strontium silver germanide (Sr2AgGe2) (space group C2/m) / TASK / electronic DOS in a window of about ±0.4 eV centered on the Fermi energy 0.332 states/eV per atom
In7As3Sb4 (space group Cm) / LDA / computed electronic gap between occupied and empty levels 0.000 eV
HfPdNi intermetallic (space group I4mm), (1 0 0)-oriented surface, 8.2 Å film / r²SCAN / electronic DOS in a window of about ±0.2 eV centered on the Fermi energy 0.533 states/eV per atom
UAu2Al intermetallic (space group Pnma) / HSE06 (remark: not the ground state) / electronic DOS in a window of about ±0.4 eV centered on the Fermi energy 0.506 states/eV per atom / DOS spin polarization near E_F 15.75 % / largest local spin magnetic moment μ_spin 2.534 μB
iron aluminum germanide (Fe3Al2Ge) (space group P63/mmc) / GGA-PBEsol / enthalpy of formation -0.26 eV atom⁻¹
Cu2ZnSnSeTe3 (space group Cm) / mBEEF / electronic DOS in a window of about ±0.4 eV centered on the Fermi energy 0.133 states/eV per atom
GeHfO3 (space group R3m), (11-20)-oriented surface, 11.5 Å film / HSE06 / conduction band minimum below the vacuum level 2.32 eV
Sc2RuAl3 intermetallic (space group P63/mmc), (10-10)-oriented surface, 9.1 Å film / r²SCAN / work function Φ 3.60 eV
tantalum titanium tin selenide (TaTi2Sn2Se10) (space group C2/m), two-dimensional structure, 2 layers / LDA (remark: doubtful: the cells may differ in a second way, such as a distortion that only some of them made, so their differences needn't come from the stated change) / electronic DOS in a window of about ±0.2 eV centered on the Fermi energy 0.319 states/eV per atom
SrHOBr (space group C2/m), nitrogen substituting for oxygen, 1 in 8 / DD-RSH-CAM (remark: doubtful) / computed widest gap in the density of states around E_F 5.289 eV
Zr2AlC (space group R-3m), (11-20) surface, 4.9 Å film / r²SCAN / surface energy γ 2.22 J/m^2
B2 VRu, molybdenum substituting for ruthenium, 1 in 16 / optB88-vdW / electronic DOS in a window of about ±0.4 eV centered on the Fermi energy 1.423 states/eV per atom
SrZrSbAsO8 (space group Cm) / r²SCAN / mean atomic volume 15.6 Å³ per atom
SnGe2Se2Te (space group P3m1) / LDA (remark: doubtful: it includes the strain energy of another functional's geometry) / enthalpy of formation -0.25 eV atom⁻¹
Cs2UBr6 (space group Fm-3m), (111) surface, 12.7 Å film / rMS-RPBEl (remark: doubtful: it includes the strain energy of another functional's geometry) / surface energy γ -0.07 J/m^2
ZrMo2O8 (space group C2/c), V substituting for Mo, 1 in 8 / HSE06 (remark: doubtful: the cell isn't fully relaxed) / substitutional energy 0.85 eV
O1-NiO2 (space group P-3m1) / r2SCAN+D3(BJ) / lattice parameter along the a axis 2.780 angstrom / lattice constant c 4.356 angstrom
Ba2PbCaSe3S (space group P1) / r²SCAN / enthalpy of formation -1.92 eV atom⁻¹
WIr2Al, (110) film, about 10 Å thick, with Ag for the outermost Al / LDA / work function Φ 5.11 eV
magnesium cadmium zinc oxide (Mg3Cd2Zn3O8) (space group P3m1), neutral vacancy on the zinc sublattice (site 2 of 3), 48-atom cell / r²SCAN / average outward breathing displacement of the defect's nearest neighbours 0.382 angstrom / maximum host-atom displacement Δr_max 0.448 angstrom
TaNbMo2 intermetallic (space group Cmm2), (0 1 0)-oriented surface, 6.9 Å film / HSE06 / work function Φ 4.81 eV
Hf3ZrC4 (space group P4/mmm), neutral Zr vacancy, 32-atom cell, from the pure elements / r2SCAN+SOC (remark: doubtful: it includes the strain energy of another functional's geometry) / formation energy 9.45 eV
sodium peroxide (NaO) (space group P63/mmc), (11-20)-oriented surface, 7.4 Å film / r2SCAN+D4 / surface energy γ 0.83 J/m^2
gallium aluminum phosphide (GaAl5P6) (space group P-4m2), neutral vacancy on the phosphorus sublattice (site 2 of 3), 48-atom cell / TPSS / largest local spin magnetic moment μ_spin 0.050 μB